DFT results

compound  space group  system  method  remark  result  measured
Nb5MoC3B3  P3m1  -  MS2  -  electronic DOS in a window of about ±0.4 eV centered on the Fermi energy 0.423 states/eV per atom  -
PtNi3Ge2Si2  Pm  +1.2% biaxial strain in the (100) plane  PBEsol  -  unit cell dimension a 5.252 angstrom; unit cell dimension b 3.498 angstrom; c-axis length 5.851 angstrom; density 8.846 g/cm^3; mean nearest-neighbor separation 2.327 angstrom; minimum first-shell distance around Ge 2.377 angstrom  -
1T-PtSe2  -  +2% equibiaxial strain in (0001)  PBE+D3(BJ)  -  (0001) out-of-plane strain -2.600 %  -
TlBiS2  R-3m  [11-20] axis strained uniaxially by -3.6%  PBE  -  calculated direct band gap 0.302 eV  unstrained TlBiS2 (R-3m): band gap 0.4 eV
4H-SiC  -  -1.2% equibiaxial strain in (0001)  PBEsol  -  calculated direct band gap 3.195 eV  unstrained SiC (3C, F-43m): smallest direct gap 6.0 eV (298 K)
TiNiSi4  R-3m  [11-20] axis strained uniaxially by -0.5%  LDA  -  atomic volume 14.2 Å^3/atom  -
Sr2ScTaO6  Amm2  shear strain of +1.8% between the [001] and [100] directions  vdW-DF  doubtful  directional harmonic mean hole mass ⟨1/mh*⟩⁻¹ 1.496 mₑ  -
Ba3ZrHf2O9  P-3m1  -  SevenNet-0+D3(BJ) (machine-learned potential)  -  lowest optical phonon frequency at Γ (imaginary shown as negative) 84.64 cm-1  -
SrTiO3  R3m  -  PET-OMAD-S (machine-learned potential)  doubtful: the cell is unstable against strain in DFT  B0 144 GPa  SrTiO3 (Pm-3m): bulk modulus 174.1 GPa (adiabatic)
AlB7N8  Cm  -  PBE+D3(BJ)  doubtful  effective mass of electrons 0.94 mₑ  -
zircon-type CaCrO4  -  ε_biax = +1.5% in the (001) plane, all other strains zero  PBE  -  strain-induced change in total energy 2.084 meV atom⁻¹; direction-averaged in-plane stress σip (positive for tension) 1.859 GPa  -
Co2Ag  P4/mmm  -  MACE-MPA-0 (machine-learned potential)  -  atomic volume 17.4 Å^3/atom  -